Computed values

Crystal; Space group; Theory; Result
SrRh2Si9; C2/c; r²SCAN; "mass density 4.42 g/cm^3; cohesion energy 4.92 eV/atom"
Sr7Al12HfO24Se2; Cm; r²SCAN; "shear elastic modulus 35 GPa; modulus of elasticity 91 GPa"
Ba3Al2Ge3; Cmcm; GGA-PBEsol; "mass density 5.15 g/cm^3; energy above the lowest-energy combination of other phases 0 meV atom⁻¹; density of states at the Fermi level 0.32 per eV per atom"
Ni6CuZn3; P21/m; r²SCAN; "mass density 9.05 g/cm^3; energy above the lowest-energy combination of other phases 42 meV atom⁻¹; cohesion energy 3.73 eV/atom; density of states at the Fermi level 0.63 per eV per atom"